Calculated properties

formula  symmetry  system  functional  remark  defect formation energy [eV]
AgAu3Sn  C2/c  neutral Ag vacancy, 30-atom cell, from the pure elements  DFT-LDA  doubtful: it includes the strain energy of another functional's geometry  0.95
CsCuF3  I4/mcm  neutral H interstitial, 30-atom cell, from the pure elements  PET-MAD-S 1.6 (machine-learned potential)  -  0.08
Ga1 Rh3 Sc2  P-3m1, No. 164  neutral V_{Rh} center (next to 3 Ga and 5 Sc), 36-atom supercell, referenced to the pure elements  PET-MAD-S 1.6 (machine-learned potential)  -  1.67
ordered Sn0.2Ge0.8  Cm, No. 8  neutral V_{Ge} center (site 3 of 8), 30-atom supercell, Ge-rich conditions  r2SCAN+rVV10  doubtful: it includes the strain energy of another functional's geometry  2.12
ordered AlP0.75As0.125Sb0.125  Amm2, No. 38  neutral H_{i} center, 32-atom supercell, referenced to the pure elements  hybrid DFT (HSE06)  doubtful: it includes the strain energy of another functional's geometry  2.18
Al1 Au2 La2  P4/mbm, No. 127  neutral V_{Al} center, 30-atom supercell, referenced to the pure elements  hybrid DFT (HSE06)  doubtful: it includes the strain energy of another functional's geometry  1.27
Cr1 F5 Sr1  C2/c, No. 15  neutral F_{i} center, 28-atom supercell, referenced to the pure elements  DFT (PBEsol)  -  -1.37
Ba2 Se5 Si1  Cm, No. 8  neutral Se_{Si} center, 32-atom supercell, referenced to the pure elements  PET-MAD-S 1.6 (machine-learned potential)  doubtful: the cell, or its vacuum, may be too small for this result  2.52
ordered Sn0.125Ge0.875Se0.375Te0.625  Pm, No. 6  neutral Ge_{Se} center (site 1 of 3), 32-atom supercell, referenced to the pure elements  rSCAN  doubtful: it includes the strain energy of another functional's geometry  1.77
Ag1 Au5 Sb1  P4/mmm, No. 123  neutral V_{Sb} center, 28-atom supercell, referenced to the pure elements  DFT (PBEsol)  -  1.28
Cd4 Se5 Sn1  C2/m, No. 12  neutral V_{Se} center (site 3 of 3), 30-atom supercell, referenced to the pure elements  DFT (r2SCAN)  -  2.84
Ba1 F6 In1 V1  P3m1, No. 156  neutral He_{i} center, 27-atom supercell, referenced to the pure elements  hybrid DFT (HSE06)  doubtful: it includes the strain energy of another functional's geometry  0.82
Cl4 Cs2 I2 Nb1  I4/mmm, No. 139  neutral V_{I} center, 36-atom supercell, referenced to the pure elements  DFT (PBEsol)  -  2.09
Al2 Ru1 Sc3  P4/mmm, No. 123  neutral Sc_{Ru} center, 24-atom supercell, referenced to the pure elements  TM  doubtful: it includes the strain energy of another functional's geometry  2.15
C1 Cr1 N4 Ti4  C2/m, No. 12  neutral V_{N} center (next to 2 Cr and 4 Ti), 30-atom supercell, referenced to the pure elements  hybrid DFT (HSE06)  not the ground state; doubtful: it includes the strain energy of another functional's geometry  2.57
ordered HfPtS1.5Se2.5  -  neutral V_{Se} center (site 2 of 3) in a sheet, 36-atom supercell, referenced to the pure elements  r2SCAN+SOC  doubtful: it includes the strain energy of another functional's geometry  1.29
Ga1 Mg6 Zn1  C2/m, No. 12  neutral Mg_{Zn} center, 32-atom supercell, referenced to the pure elements  vdW-DF-cx  doubtful: it includes the strain energy of another functional's geometry  0.09
Al1 Si2 Ta5  I4/mcm, No. 140  neutral H_{i} center, 32-atom supercell, referenced to the pure elements  DFT (PBEsol)  -  -0.64
ordered Hg0.125Zn0.875Se  Pm, No. 6  neutral V_{Zn} center (site 7 of 7), 32-atom supercell, referenced to the pure elements  WC  doubtful: it includes the strain energy of another functional's geometry  3.23
Ge4 Ir1 Rh3  Pm, No. 6  neutral V_{Ge} center (site 3 of 4), 32-atom supercell, referenced to the pure elements  hybrid DFT (HSE06)  doubtful: it includes the strain energy of another functional's geometry  3.58
As1 In4 N1 P2  Pm, No. 6  neutral As_{N} center, 32-atom supercell, referenced to the pure elements  SOGGA11  doubtful: it includes the strain energy of another functional's geometry  -1.90
Ag1 In4 Ni1  P4/mmm, No. 123  neutral Ni_{Ag} center, 24-atom supercell, referenced to the pure elements  hybrid DFT (HSE06)  doubtful: it includes the strain energy of another functional's geometry  -0.47
As1 Ca2 H1  Cmcm, No. 63  neutral V_{As} center, 32-atom supercell, referenced to the pure elements  optB88-vdW  doubtful: it includes the strain energy of another functional's geometry  4.63
Se9 Ta2  P-1, No. 2  neutral V_{Se} center (site 4 of 9), 44-atom supercell, Ta-rich conditions  PET-OMat-S (machine-learned potential)  doubtful: it includes the strain energy of another functional's geometry  -0.37
Hf1 P2 Pd2  P-3m1, No. 164  neutral V_{Pd} center, 30-atom supercell, referenced to the pure elements  hybrid DFT (HSE06)  doubtful: it includes the strain energy of another functional's geometry  1.42
NiCu3  I4/mmm  neutral H interstitial, 32-atom cell, Cu-rich  vdW-DF2  doubtful: it includes the strain energy of another functional's geometry  0.85
Ca2BN  C2/m  neutral Ca vacancy (3-fold site), 24-atom cell, from the pure elements  MS0  doubtful: it includes the strain energy of another functional's geometry  2.30
SrMgCu2Si2  P-3m1  neutral Cu-on-Mg antisite, 24-atom cell, from the pure elements  DFT (PBEsol)  -  0.67
As2 Ga2 In1 P1  Cm, No. 8  neutral P_{As} center (next to 3 Ga and 1 In), 36-atom supercell, referenced to the pure elements  vdW-DF2  doubtful: it includes the strain energy of another functional's geometry  -0.38
kingstonite (Rh3S4)  -  neutral Rh_{S} center (site 2 of 4), 42-atom supercell, S-rich conditions  DFT (r2SCAN)  -  5.13
Co1 La2 Mg1 Y1  P4/mmm, No. 123  neutral Co_{La} center, 30-atom supercell, referenced to the pure elements  SevenNet-l3i5 (machine-learned potential)  -  2.05
Ga8 Pd4 Y1  C2/m, No. 12  neutral V_{Pd} center, 26-atom supercell, referenced to the pure elements  hybrid DFT (HSE06)  doubtful: it includes the strain energy of another functional's geometry  1.66